DFT (PBEsol) predicts that In4NP2Sb in P-4m2, #115 (strained +2.25% in shear between [001] and [100]) has an energy relative to the unstrained cell of 1.260 meV/atom and a shear stress of 0.717 GPa. GFN1-xTB (tight binding) gives ordered AlP0.5As0.5 in R3m, #160 (-2% biaxial strain parallel to (0001)) an energy relative to the unstrained cell of 8.092 meV/atom and a mean in-plane stress, positive in tension of -3.119 GPa.